Computed values

Crystal  System  Functional  Remark  Result
clean Si(100)-p(2×2) surface with asymmetric dimers  surface Si atom (bonded to 3 Si, and to O of the adsorbate; 0.5 Å below the adsorbate-free surface's top heavy atom) beside intact adsorbed Mo(CO)6, coverage 0.85 per nm²  r2SCAN+rVV10  at best metastable, as a reacted form is lower  shortest Si–Si bond 2.34 Å; longest Si–Si bond length 2.35 Å; silicon–oxygen bond distance to the adsorbate 1.83 Å
clean (001) face of TiSi2 in the C54 structure  surface Si atom (bonded to 2 Si and 3 Ti, and to F of the adsorbate; 0.1 Å below the adsorbate-free surface's top heavy atom) beside reacted WF6 (split into F4W (on Si and Ti), F (on Si and Ti) and F (on Ti)), coverage 0.64 per nm²  r2SCAN+rVV10  the thin slab distorts; the surface is metastable, as it has a lower form; other products may be lower  shortest Si–Si bond 2.42 Å; longest Si–Si bond length 2.51 Å; min. Si-Ti bond distance 2.53 Å; distance from Si to its farthest bonded Ti neighbor 2.77 Å; silicon–fluorine bond distance to the adsorbate 1.72 Å